Calculated properties

A surface Hf atom (bonded to 6 O, and to F of the adsorbate; 0.9 Å below the adsorbate-free surface's top heavy atom; one of 2 alike) beside intact adsorbed octafluorocyclobutane on bare monoclinic-phase HfO2 (-111) substrate (θ = 0.76 nm⁻²) was studied in HSE06 ΔSCF on r2SCAN+rVV10 geometries (remark: its lab check passed, but had no case like this; less sure for a transition metal in a compound), where its XPS chemical shift of Hf 4f7/2 from the substrate component equals -0.02 eV.
Within r2SCAN ΔSCF on r2SCAN+rVV10 geometries, a Hf atom (in C8H22HfN3; bonded to 3 N, and to 2 O of the surface) of the adsorbed product of the step O-Hf(NEt2)3* + NH3 → O-Hf(NH2)(NEt2)2* + HNEt2 (earlier: Hf(NEt2)4 binds at O-H and loses NEt2 as HNEt2) on OH-terminated α-cristobalite SiO2(101) bearing 4.9 single Si–OH groups per square nanometer (θ = 0.61 nm⁻²) (remark: not checked against measurements; the product may have lower forms; less sure for a transition metal in a compound) is found to have a core-level Hf 4f7/2 binding-energy shift (relative to Hf bonded to 4 N in gaseous Hf(NEt2)4) of 0.94 eV, an initial-state part of the Hf 4f7/2 shift (relative to Hf bonded to 4 N in gaseous Hf(NEt2)4) of 1.22 eV and a final-state (screening) part of the Hf 4f7/2 shift (relative to Hf bonded to 4 N in gaseous Hf(NEt2)4) of -0.28 eV.